Computed values

LAK + Boltzmann transport with a constant relaxation time gives B4Os3Sc [Cmcm] (r2SCAN-relaxed structure, a < c < b) (remark: the same calculation in r2SCAN missed its lab check on Hall coefficients for a constant mean free path; the mean Hall coefficient's sign depends on the scattering that is assumed; so anisotropic that a polycrystal's value can lie far from the mean; numerically unsure, as it hardly conducts in one direction) an ordinary RH at 295 K (H ∥ a, low-field limit, negative if electron-like) of 3.68 ×10⁻¹⁰ m³/C, a normal Hall coefficient at 295 K (low field along b, negative for n-type conduction) of -1.86 ×10⁻¹⁰ m³/C, a normal Hall coefficient at 295 K in a weak magnetic field parallel to c (negative for n-type conduction) of -10.9 ×10⁻¹⁰ m³/C and a low-field ordinary Hall constant at 295 K, averaged over field directions (positive if hole-like) of -3.03 ×10⁻¹⁰ m³/C.
optB88-vdW on rescaled r²SCAN+rVV10 geometries predicts that cleavage on the (0001) plane of WSe2 [P63/mmc] (2H polytype, cut between atomic planes 3.25 Å apart, with Se outermost on both sides) (remark: not checked against measurements) has a relaxed cleavage energy (sum over both faces, 1×1 cell) of 0.395 J m-2, a rigid decohesion energy (sum over both surfaces, no relaxation) of 0.395 J m-2 and a maximum cohesive stress σ_max for rigid separation, estimated at the r2SCAN+rVV10 peak position of 1.76 GPa.
r²SCAN+rVV10 predicts that an isolated HfO2(010) slab of 5 cation layers cleaved from the bulk polar orthorhombic Pmn21 phase (orientation given in the axes of a 3.4 × 5.1 × 3.8 Å cell, both faces clean) (remark: not checked against measurements) has a cation interlayer distance d_1,2, counted from the higher-vacuum-level face of 2.461 angstrom, a cation interlayer distance d_2,3, counted from the higher-vacuum-level face of 2.706 angstrom, a cation interlayer distance d_3,4, counted from the higher-vacuum-level face of 2.443 angstrom and a cation interlayer distance d_4,5, counted from the higher-vacuum-level face of 2.849 angstrom.
r²SCAN ΔSCF predicts that an O atom (of a hydroxyl; neighbours Ga at 1.96 Å (which has 3 O), Ga at 2.17 Å (5 O), In at 2.22 Å (5 O); H at 1.002 Å; 1.0 Å from the defect) at an O vacancy holding two H (charge +2; as one H on metal and a hydroxyl; the missing O was bonded to 1 Ga and 2 Zn; nearest metals Ga at 1.8 Å, Zn at 2.5 Å, Zn at 2.8 Å, In at 3.1 Å and Ga at 3.7 Å) in low-density non-crystalline InGaZnO4 (mass density 4.75 g/cm³) (remark: a learned potential made the glass; without the cell's charged background, about 0.2 eV higher per unit of positive charge) has an EB(O 1s) − ⟨EB(O 1s, defect-free film)⟩ of 2.10 eV.
ωB97X-D3(BJ) gives gaseous ReO3Br⁺ (doublet, cation of: bromotrioxorhenium) a maximum Hirshfeld spin population on a single O atom of 0.89 and a spin population (Hirshfeld) of the bromine atom of -0.02.
DFT-r2SCAN predicts that an O atom (bonded to 3 In; 3.61 Å from the defect) at interstitial H (charge -1; as H on metal; nearest metals In at 1.8 Å, In at 2.0 Å, Ga at 2.8 Å, In at 3.0 Å and Ga at 3.1 Å) in amorphous In-Ga oxide (In:Ga = 3:1) (remark: such values missed their lab check; a learned potential made the glass; usually not the lowest form at this charge) has a NQCC C_Q for ¹⁷O of 5.33 MHz and a η (EFG) of 0.56.
PBE0-D3(BJ)//ωB97X-D3(BJ) predicts that dissociative electron attachment to gas-phase SiBr2I yielding SiBrI⁻ + Br (remark: not checked against measurements) has an Eth (thermochemical, 0 K) of 0.70 eV.
PBEsol + Landauer transport gives the fault with a rigid-body translation of about [0.7 -0.7 0.5] originating from a 1/2[1 -1 1] antiphase domain boundary on (1 1 0) in CsCl-structure RhAl (remark: the same calculation in r2SCAN missed its lab check on pure metals' clean boundaries; it slid to another displacement vector as it relaxed) a resistance-area product of 3.31 fΩ m², an electron reflection coefficient R (mean) of 58.3 % and a ballistic Landauer conductance per unit area of 0.1762 ×10¹⁵ S/m².
r²SCAN+rVV10 predicts that monolayer GeS (SnS type) (uniform polarization reversal at fixed lattice) (remark: not checked against measurements) has a polarization switching barrier of 597.30 meV per 4-atom cell.
DFT-r2SCAN predicts that Cu substituting for Mo at the (112) coherent twin boundary in Mo [Im-3m] (remark: not checked against measurements) has an E_seg at the site nearest the fault plane, negative for binding of -0.089 eV and a segregation energy at the lowest-energy site near the fault (negative = bound) of -0.355 eV.
a collision-limit estimate on PBE0-D3(BJ) with Lindemann falloff predicts that the gas-phase reaction cyclo[CH(SiCl3)CHCHCHCH] → Cp + SiCl3 (remark: not checked against measurements) has a log10 of an upper bound on the rate constant in s⁻¹ at 300 °C, in 100 Pa of N2 of -7.5.
PBEsol + a Boltzmann size-effect model gives CaAg [Cmcm] (averaged over orientations, single crystal with fully diffuse surfaces) (remark: not checked against measurements; its bulk resistivity comes from a calculation that missed its lab check) a square-wire resistivity at 295 K and 5 nm linewidth of 41.8 micro-ohm cm, a square-wire resistivity at 295 K and 10 nm linewidth of 26.5 micro-ohm cm, a square-wire resistivity at 295 K and 20 nm linewidth of 18.7 micro-ohm cm and a square-wire resistivity at 295 K and 50 nm linewidth of 14.0 micro-ohm cm.
HSE06 ΔSCF on r²SCAN+rVV10 geometries gives a C atom (in C4H10O3P; bonded to 2 H, C and P) of reacted BuPO3H2 (split into C4H10O3P (on Zr) and H (on O)) on hydroxylated (-111) face of monoclinic-phase ZrO2 bearing 4.5 bridging OH groups per square nanometer (0.75 nm⁻² coverage) (remark: not checked against measurements; other products may be lower) a core-level C 1s binding-energy shift (relative to C bonded to 2 H, C and P in gaseous BuPO3H2) of -1.01 eV.
r²SCAN+rVV10 predicts that the reaction O-H* + HfCl4 → O-HfCl3* + HCl at a full inhibitor layer of trimethoxy(propyl)silane (bound by Si(nPr)(OMe)3 + H* → SiC5H13O2* + CH4O; 1.8 per nm²) on TiN(111) with a full monolayer of O at the next-layer N lattice sites and 1/3 ML H bonded to O (surface cell area 1.62 nm²) (remark: not checked against measurements; other bonds change too; the separated products may be too high) has a reaction energy including product desorption, relative to the separated reactants of -0.65 eV.
PBEsol on rescaled r²SCAN geometries gives C at a vacancy trap on the N sublattice of NTi2 [P4_2/mnm] (C in 6-fold Ti coordination) (remark: not checked against measurements; the lowest interstitial has a host atom off its site, which may take a high barrier to reach; in the undisturbed crystal it would dissolve less, bind to vacancies much more strongly and perhaps move faster) a binding energy Eb between the vacancy and the C interstitial (zero-point vibrations omitted, positive if binding is favourable) of 2.10 eV and a zero-point-corrected vacancy binding energy E_bind of interstitial C (ZPE from r2SCAN, positive when binding is favorable) of 2.10 eV.
RPBE//rev-vdW-DF2 gives the CH3C(CH2)N* + O* → CH3C(CH)N* + OH* step on the (110) surface of W an ETS − EIS, with the reactants adsorbed separately as the initial state of 1.31 eV.
scalar-relativistic PBE0 gives the N + Nb system (two neutral atoms in free space) (energies in the center-of-mass system, collision at zero impact parameter, lowest state found) (remark: not checked against measurements) a r_min at 1000 eV of 0.4175 angstrom and a r_min at 3000 eV of 0.2702 angstrom.
r²SCAN ΔSCF on r²SCAN+rVV10 geometries predicts that a P atom (in ClP; bonded to Cl, and to O and 2 Ru of the surface) of reacted PCl3 (split into ClP (on O and Ru) and 2 × Cl (on Ru)) on Ru(0001), with a quarter layer of O in hcp hollows (2×2) (coverage 0.99 per nm²) (remark: not checked against measurements; other products may be lower) has a XPS chemical shift of P 2p3/2 vs. P bonded to 3 Cl in PCl3(g) (adsorbate-free surface work function added) of -4.20 eV, an initial-state P 2p3/2 binding energy shift (vs. P bound to 3 Cl in gaseous PCl3, work function of the adsorbate-free surface added) of -0.87 eV and a screening contribution to the P 2p3/2 binding energy shift with respect to P bound to 3 Cl in gaseous PCl3, with the work function of the adsorbate-free surface added of -3.33 eV.
HISS gives V_O close to the interface in SiO2/Si(001) model 2 (1.4 Å into the Si from interface 1, total charge 0, reaction: Si-Si + NH3 → Si-NH2 + H-Si) (remark: one path at one site in one model; the bonds that change differ from those named; may include a change elsewhere in the stack; not checked against measurements) an ETS − EIS of 1.39 eV, a reverse energy barrier of 0.95 eV and an energy of the final state relative to the initial state of 0.44 eV.
r²SCAN with spin–orbit coupling predicts that cubic AuBiCa (DFT-r2SCAN optimised crystal structure) (remark: without dispersion, so weakly bound layers or chains may lie too far apart) has a mean Fermi velocity vF of 6.28 ×10⁵ m/s.
rev-vdW-DF2//r²SCAN+rVV10 predicts that the reaction Sc* + 3 F* + 2 CH3OH(g) → Sc vacancy + ScF(OCH3)2(g) + 2 HF(g) at a top Sc atom (originally bonded to 5 F) on 5-coordinated surface site of ScF3 (100) (1.62 nm² supercell) (remark: r2SCAN+rVV10 missed its lab check on which materials etch; the vacancy's form may be peculiar to r2SCAN+rVV10) has an energy change of the overall reaction per etched atom of 6.02 eV.
r²SCAN+rVV10 gives pseudomorphic Ta on bare WC(0001), ending in W (2 monolayers) a WF of 5.12 eV, a nearest-neighbour distance between first-layer atoms and substrate W atoms of 2.80 angstrom, a mean Bader charge per first-layer atom of 0.29 e, an abs(ms) per atom in the topmost layer, Hirshfeld partitioning of 0.00 Bohr magnetons and a d-band center of the top layer relative to the Fermi level of 1.21 eV.
DLPNO-CCSD(T)/CBS//B3LYP-D4 plus ωB97M-V/SMD solvation predicts that acid hydrolysis of the In–As bond in the InAs cluster model In(OH)2(H2O)-AsH2 by aqueous H3O⁺ (3 extra explicit H2O, [etchant] = 1 M, hydrolysis pathway) (remark: this method missed its lab check; includes the metal's uptake of water; the metal may hold too few waters) has a free energy of the pre-reaction complex with respect to the isolated reactants at 25 °C of -34.2 kJ mol⁻¹, a Gibbs energy of the first transition state relative to the separated reactants (3 H transfers, 25 °C) of 75.8 kJ/mol, a Gibbs free energy of the intermediate (bond intact, no new ligand other than water on the metal) relative to the separated reactants at 25 °C of 16.6 kJ mol⁻¹, a Gibbs free energy of TS2 (In–As bond cleavage) relative to the separated reactants at 25 °C of 28.9 kJ mol⁻¹ and a Gibbs free energy change from the separated reactants to the product complex at 25 °C of 18.4 kJ mol⁻¹.
ωB97X-D3(BJ) predicts that the gas-phase reaction CH3CH2OH + Si(O)(OSiH3)3 → CH2CH2OH + Si(OH)(OSiH3)3 (second reactant: a molecular model of a non-bridging oxygen, which is an Si-O radical; surface modeled: silica) has a S(TS) − S(separated reactants) at 298 K and 1 bar on the doublet spin surface of -217.2 J/(mol K) and a change in zero-point energy on going from the free reactants to the doublet transition state of -2.8 kJ mol⁻¹.